Computed values

crystal  space group  case  functional  remark  result
monoclinic HfO$_2$  -  Ba–F defect pair (Ba$_\text{Hf}$–F$_\text{O}$), charge 0, spin 1/2, on the O site with 3 Hf at a mean 2.08 Å, about C1 symmetry, nucleus: O with 1 O at 2.04 Å and 4 Hf at 2.13 to 2.76 Å, with the most spin  r2SCAN on HSE06 geometries  this charge is never the stable one  ¹⁷O quadrupole coupling constant -6.99 MHz; Voronoi atomic spin population ρ 0.504 electrons
zircon-type HfSiO$_4$  -  Y–Y defect pair (Y$_\text{Hf}$–Y$_\text{Hf}$), charge 0, spin 1, about C2h symmetry, nucleus: O with 1 Si at 1.60 Å and 2 Hf at 2.13 to 2.29 Å, 2.67 Å from the atom with the most spin, mean of 4 alike  r2SCAN on HSE06 geometries  the sign means little, as η is near 1  ¹⁷O quadrupole coupling constant 2.08 MHz
ZnGaInO$_4$  P2/m  W–vacancy defect pair (W$_\text{In}$–V$_\text{Ga}$), Ga and Zn ordered in rows, charge -1, spin 1/2, on the In site with 6 O at a mean 2.19 Å, about C1 symmetry, nucleus: O with 1 W at 2.00 Å, 1 Ga at 2.09 Å and 2 In at 2.27 to 2.31 Å, 2.0 Å from the atom with the most spin  HSE06  sensitive to the k-mesh; the sign means little, as η is near 1  ¹⁷O quadrupole coupling constant 1.40 MHz; quadrupole asymmetry parameter 0.99
monoclinic ZrO2  P21/c  C on O's site next to Y on Zr's site, charge 0, spin 1/2, on the O site with 3 Zr at a mean 2.09 Å, about C1 symmetry, nucleus: O with 3 Zr at 2.04 to 2.15 Å, 2.74 Å from the atom with the most spin  r2SCAN on HSE06 geometries  the sign means little, as η is near 1  ¹⁷O quadrupole coupling constant 0.38 MHz
rutile SnO2  P42/mnm  Sc on Sn's site, charge +1, spin 1, about C2v symmetry, nucleus: O with 2 Sn at 2.06 Å and 1 Sc at 2.08 Å, 2.9 Å from the atom with the most spin, mean of 2 alike  r2SCAN on HSE06 geometries  -  ¹⁷O quadrupole coupling constant 4.37 MHz; Voronoi atomic spin population ρ 0.066 electrons
α-Al2O3  R-3c  Hf on Al's site next to La on Al's site, charge +2, spin 1/2, about C1 symmetry, nucleus: O with 4 Al at 1.88 to 2.23 Å and 1 O at 2.08 Å, with the most spin  r2SCAN on HSE06 geometries  -  ¹⁷O quadrupole coupling constant -6.97 MHz; Voronoi atomic spin population ρ 0.457 electrons
ordered Hf$_{0.5}$Zr$_{0.5}$O$_2$  Pc  Sr–W defect pair (Sr$_\text{Hf}$–W$_\text{Hf}$), polar orthorhombic phase, Hf and Zr in alternate (001) planes, charge -2, spin 1, about C1 symmetry, nucleus: O with 1 W at 2.07 Å, 1 Hf at 2.13 Å and 1 Zr at 2.15 Å, 2.07 Å from the atom with the most spin  PBEsol on HSE06 geometries  the sign means little, as η is near 1  ¹⁷O quadrupole coupling constant 2.41 MHz
rutile GeO$_2$  P4$_2$/mnm  Sc incorporated on the Ge sublattice (Sc$_\text{Ge}$), charge 0, spin 1/2, about Cs symmetry, nucleus: O with 2 Ge at 1.82 to 1.84 Å and 1 Sc at 2.02 Å, 2.86 Å from the atom with the most spin, mean of 2 alike  DD-PBE0 on HSE06 geometries  the sign means little, as η is near 1  ¹⁷O quadrupole coupling constant 5.76 MHz
β-Ga2O3  C2/m  F on O's site next to Li on Ga's site, charge +1, spin 1, on the Ga site with 4 O at a mean 1.84 Å and the O site with 3 Ga at a mean 1.91 Å, about Cs symmetry, nucleus: O with 2 Ga at 1.89 to 2.01 Å and 1 Li at 1.93 Å, with the most spin, mean of 2 alike  r2SCAN on HSE06 geometries  -  ¹⁷O quadrupole coupling constant -10.7 MHz; Voronoi atomic spin population ρ 0.744 electrons
B4 ZnO  -  Ag–Li defect pair (Ag$_\text{Zn}$–Li$_\text{Zn}$), charge -1, spin 1/2, about Cs symmetry, nucleus: O with 1 Li at 1.92 Å and 3 Zn at 1.93 Å, 4.6 Å from the atom with the most spin  r2SCAN on HSE06 geometries  -  ¹⁷O quadrupole coupling constant 3.11 MHz; Voronoi atomic spin population ρ 0.012 electrons
α-quartz SiO2  P3221  P on Si's site next to S on O's site, charge 0, spin 1/2, about C1 symmetry, nucleus: O with 1 P at 1.59 Å and 1 Si at 1.64 Å, 1.59 Å from the atom with the most spin  r2SCAN on HSE06 geometries  this charge is never the stable one  ¹⁷O quadrupole coupling constant -7.21 MHz; Voronoi atomic spin population ρ 0.014 electrons
tetragonal TiSrO$_3$  -  Hg incorporated on the Ti sublattice (Hg$_\text{Ti}$), charge -1, spin 1/2, about C1 symmetry, nucleus: O with 1 Ti at 1.76 Å, 1 Hg at 2.26 Å and 3 Sr at 2.48 to 2.88 Å, 2.26 Å from the atom with the most spin  r2SCAN on HSE06 geometries  this charge is never the stable one; some of the distortion may be the host's own  ¹⁷O quadrupole coupling constant 1.01 MHz; Voronoi atomic spin population ρ -0.005 electrons